DFT results

TaRuO4 in Cmmm
functional: r2SCAN meta-GGA
B0: 249 GPa